Computed values

According to r2SCAN meta-GGA, CsTlF3 (Fm-3m) (remark: has imaginary modes; without LO-TO splitting) has a top optical phonon of 442 cm-1.

According to r2SCAN meta-GGA, pliniusite (Ca₅FO₁₂V₃) (remark: has imaginary modes; without LO-TO splitting) has a top optical phonon of 944 cm-1.